Within r2SCAN meta-GGA, a (1 1 0)-oriented surface of Ti3WCo2 [P4/mmm, tetragonal] (d_slab = 8.6 Å) is found to have a mean NN distance of 2.495 Å, a film thickness measured between the outermost atomic centers of 6.571 Å and a closest atom–atom distance of 2.368 Å.
Within DFT (PBEsol), the (101) surface of Zr4Ag [I4/m] (7.1 Å film) is found to have a mean NN distance of 2.808 Å, a film thickness measured between the outermost atomic centers of 5.584 Å and a closest atom–atom distance of 2.793 Å.
Within r2SCAN meta-GGA, the (0001) surface of FePt3 [P63/mmc] (8.9 Å film) is found to have a mean NN distance of 2.671 Å, a film thickness measured between the outermost atomic centers of 6.679 Å and a closest atom–atom distance of 2.654 Å.
Within HSE06 hybrid DFT, a (0 1 0)-oriented surface of SrLaCuSe3 [P2_1/m, monoclinic] (d_slab = 4.1 Å) is found to have a mean NN distance of 2.649 Å, a film thickness measured between the outermost atomic centers of 3.464 Å and a closest atom–atom distance of 2.408 Å.
A (10-11)-oriented surface of BaGa3 [P6_3/mmc, hexagonal] (d_slab = 10.9 Å) was studied in r2SCAN meta-GGA, where its mean NN distance equals 2.837 Å, its film thickness measured between the outermost atomic centers equals 9.599 Å and its closest atom–atom distance equals 2.640 Å.
Within HSE06 hybrid DFT, a (0 1 0)-oriented surface of SrAgBiSe3 [P2_1/m, monoclinic] (d_slab = 10.4 Å) is found to have a mean NN distance of 2.736 Å, a film thickness measured between the outermost atomic centers of 11.68 Å and a closest atom–atom distance of 2.538 Å.
Within r2SCAN meta-GGA, a (1 1 0)-oriented surface of WCu4Al3 [P4/mmm, tetragonal] (d_slab = 3.9 Å) is found to have a mean NN distance of 2.485 Å, a film thickness measured between the outermost atomic centers of 2.405 Å and a closest atom–atom distance of 2.447 Å.
A (0 1 0)-oriented surface of Ba2Si [Pnma, orthorhombic] (d_slab = 5.3 Å) was studied in r2SCAN meta-GGA, where its mean NN distance equals 3.257 Å, its film thickness measured between the outermost atomic centers equals 3.119 Å and its closest atom–atom distance equals 3.257 Å.
Within r2SCAN meta-GGA, a (11-20)-oriented surface of CaLaPt4In2 [P-6m2, hexagonal] (d_slab = 4.6 Å) is found to have a mean NN distance of 2.717 Å, a film thickness measured between the outermost atomic centers of 2.589 Å and a closest atom–atom distance of 2.652 Å.
A (10-10)-oriented surface of Co2Ni2Cu [P-3m1, trigonal] (d_slab = 4.3 Å) was studied in DFT (PBEsol), where its mean NN distance equals 2.319 Å, its film thickness measured between the outermost atomic centers equals 3.215 Å and its closest atom–atom distance equals 2.262 Å.
Within r2SCAN meta-GGA, the (11-20) surface of Pt3Cu [R-3m] (6.8 Å film) is found to have a mean NN distance of 2.564 Å, a film thickness measured between the outermost atomic centers of 5.215 Å and a closest atom–atom distance of 2.511 Å.
A (1 0 0)-oriented surface of NbVN2 [Imm2, orthorhombic] (d_slab = 4.3 Å) was studied in DFT (PBEsol), where its mean NN distance equals 2.008 Å, its film thickness measured between the outermost atomic centers equals 2.802 Å and its closest atom–atom distance equals 1.947 Å.
A (110) thin film of Rb2TeO2F4 (t_film ≈ 10 Å, surface ∥ parent {10-10}_hex, Cs replacing the outermost Rb) was studied in DFT (PBEsol), where its mean NN distance equals 2.128 Å, its thickness t measured between outermost atomic centres equals 8.575 Å and its distance from a substituted site to the nearest host atom in the film equals 2.903 Å.
Within DFT (PBEsol), a (110) film of WRh8 (about 11 Å thick ({100} on the underlying cubic axes), with Pt for the outermost Rh) is found to have a mean NN distance of 2.646 Å, a thickness t measured between outermost atomic centres of 9.520 Å and a distance from a substituted site to the nearest host atom in the film of 2.671 Å.
A (10-10)-oriented surface of FrRb2Br3 [P-3m1, trigonal] (d_slab = 8.6 Å) was studied in HSE06 hybrid DFT, where its mean NN distance equals 3.294 Å, its film thickness measured between the outermost atomic centers equals 7.041 Å and its closest atom–atom distance equals 3.210 Å.
Within r2SCAN meta-GGA, a (1 0 0)-oriented surface of Pt2AuAg8 [C2/m, monoclinic] (d_slab = 7.0 Å) is found to have a mean NN distance of 2.734 Å, a film thickness measured between the outermost atomic centers of 5.909 Å and a closest atom–atom distance of 2.691 Å.